* Lu7BiMo4O24 (C2): r2SCAN+U shear modulus G 52 GPa, Young's modulus 137 GPa
* orthorhombic CsSc(SeO3)2 (Pnma): r2SCAN+rVV10 shear modulus G 20 GPa, Young's modulus 50 GPa
* CoZn3 (I4/mmm): r2SCAN shear modulus G 56.7 GPa, Young's modulus 149 GPa
* ThB4 (P4/mbm): r2SCAN shear modulus G 187 GPa, Young's modulus 431 GPa; vs experiment: Young's modulus 148 GPa (ThB4 type)
* tetragonal Ta3Tc (P4/mmm): r2SCAN shear modulus G 106 GPa, Young's modulus 276 GPa
* hexagonal Nb3C2N (P63/mmc): r2SCAN shear modulus G 180 GPa, Young's modulus 452 GPa
* hexagonal WMo3Se8 (P-6m2): r2SCAN+rVV10 shear modulus G 36 GPa, Young's modulus 86 GPa
* Hf4N5 (I4/m): r2SCAN shear modulus G 150 GPa, Young's modulus 369 GPa
* tetragonal Th2Ta2ON4S2 (I4/mmm): r2SCAN shear modulus G 68 GPa, Young's modulus 179 GPa
* HfZrCu (P4/nmm): r2SCAN shear modulus G 54 GPa, Young's modulus 141 GPa
* cubic LiPtCu6 (Fm-3m): r2SCAN shear modulus G 55 GPa, Young's modulus 147 GPa
* tetragonal Zn2PtO3 (P-4m2): r2SCAN shear modulus G 38 GPa, Young's modulus 107 GPa